Ca3SiO [Imma]
functional: HSE06
hole mass (harmonic mean over directions): 0.129 m_e

PbCdSn2Se4 [Pmmm, #47], neutral cadmium-on-tin antisite defect, 32-atom cell
functional: HSE06
theoretical gap between filled and empty levels: 0.000 eV

Pb8Se3Te5 [P2/m, #10], neutral lead vacancy defect (site 3 of 5), 32-atom cell, from the pure elements
functional: r²SCAN+rVV10
formation energy: 2.34 eV

PbClBr (110) surface [Pnma, #62], 5.9 Å film
functional: HSE06
mean distance to the nearest neighbour: 2.772 Å
distance between the film's outermost nuclei: 5.484 Å
shortest distance between two atoms: 2.613 Å

TiTaNbMo6 [Fmm2], (010) surface, 13.3 Å film
functional: r2SCAN
mean distance to the nearest neighbour: 2.671 Å
distance between the film's outermost nuclei: 11.06 Å
shortest distance between two atoms: 2.664 Å

TiSn4S5Se5, bismuth dopant on a sulfur site (site 1 of 5) in a sheet, 1 in 10
functional: MS-B86bl
remark: doubtful
net spin moment of the cell: 0.333 μB
largest spin moment on one atom: 0.236 μB

La6PtZn5 [C2/m, #12], neutral platinum-on-zinc antisite defect (next to 8 La), 36-atom cell, from the pure elements
functional: PBEsol
formation energy: -1.66 eV

Sc2N [P63mc, #186]
functional: HSE06
density of states within about 0.2 eV of the Fermi level: 0.546 states/eV per atom